[r²SCAN+rVV10] Mg2N3Sb [Cmcm]: density = 4.75 g/cm³, cohesive energy = 3.96 eV/atom
[r2SCAN] CdRbScTe3 [Cmcm]: density = 5.03 g/cm³, cohesive energy = 3.26 eV/atom
[r2SCAN] AcAl2 [P63/mmc]: density = 6.35 g/cm³, energy above competing phases = 90 meV/atom, cohesive energy = 3.95 eV/atom, states at Fermi level = 0.68 per eV per atom
[r2SCAN] LiMo2O8Tb [I-4]: density = 5.50 g/cm³, energy above competing phases = -4 meV/atom
[r2SCAN] BeOsW [Ima2]: density = 17.26 g/cm³, energy above competing phases = -57 meV/atom, cohesive energy = 6.87 eV/atom, states at Fermi level = 0.58 per eV per atom
[r2SCAN] KBe2(BO3)F2 [R32]: density = 2.44 g/cm³, energy above competing phases = -26 meV/atom, cohesive energy = 5.81 eV/atom; vs experimental value: density = 2.4 g/cm³ (single crystal)
[r²SCAN+rVV10] NH3BH3 [Pmn21]: density = 0.84 g/cm³, energy above competing phases = 48 meV/atom, cohesive energy = 3.45 eV/atom; vs experimental value: density = 0.7799 g/cm³ (orthorhombic (low-temperature), 200 K, from measured cell)
[r2SCAN] Li2Pd3 [R-3m]: density = 7.92 g/cm³, cohesive energy = 3.42 eV/atom, states at Fermi level = 0.452 per eV per atom
[r²SCAN+rVV10] LaLiS2 [R-3m]: density = 3.81 g/cm³, energy above competing phases = 68 meV/atom, cohesive energy = 5.09 eV/atom
[r2SCAN] AsAu2K [P4/nmm]: density = 7.99 g/cm³, energy above competing phases = -33 meV/atom
[r2SCAN] BaCaO6Zr2 [P42mc]: density = 5.43 g/cm³, cohesive energy = 6.81 eV/atom
[r2SCAN] C5Lu3Nb2 [R-3m]: density = 9.96 g/cm³, energy above competing phases = 61 meV/atom, cohesive energy = 6.97 eV/atom, states at Fermi level = 0.27 per eV per atom
[PBE] BC2Lu2 [I4/mmm]: density = 9.56 g/cm³, energy above competing phases = -2 meV/atom, cohesive energy = 6.55 eV/atom, states at Fermi level = 0.40 per eV per atom
[r²SCAN+rVV10] HfK2Se3 [C2/c]: density = 4.38 g/cm³, energy above competing phases = 22 meV/atom, cohesive energy = 4.32 eV/atom
[r²SCAN+rVV10] Zn(NH3)CN2 [Cc]: density = 2.21 g/cm³, cohesive energy = 4.10 eV/atom
[r2SCAN] F7GeK3 [P4/mbm]: density = 3.18 g/cm³, energy above competing phases = 9 meV/atom, cohesive energy = 4.12 eV/atom
[r²SCAN+D4] CI2OZr2 [P2/c]: density = 5.11 g/cm³, energy above competing phases = 93 meV/atom
[r2SCAN] Br6Pb4Se [Cm]: density = 6.57 g/cm³, energy above competing phases = 25 meV/atom, cohesive energy = 2.95 eV/atom; vs experimental value: Br6Pb4Se (orthorhombic, Imm2): density = 6.84 g/cm³ (experimental, not from X-rays)
[r2SCAN] BaIrGe2Sb [I4mm]: density = 8.56 g/cm³, energy above competing phases = 44 meV/atom, cohesive energy = 4.50 eV/atom, states at Fermi level = 0.30 per eV per atom
[r²SCAN+rVV10] GeO3Ti [R-3]: density = 4.06 g/cm³, energy above competing phases = 114 meV/atom, cohesive energy = 5.99 eV/atom
[r2SCAN] LiBaBr3 [Cmcm]: density = 4.36 g/cm³, energy above competing phases = 24 meV/atom, cohesive energy = 3.72 eV/atom
[rev-vdW-DF2] (NO2)H3F4 [P1]: density = 1.84 g/cm³, energy above competing phases = 3 meV/atom
[r²SCAN+rVV10] AsAuCa [P63/mmc]: density = 7.86 g/cm³, energy above competing phases = -115 meV/atom, cohesive energy = 4.01 eV/atom, states at Fermi level = 0.03 per eV per atom
[r2SCAN] AsNaSe2 [P2/c]: density = 4.34 g/cm³, cohesive energy = 2.83 eV/atom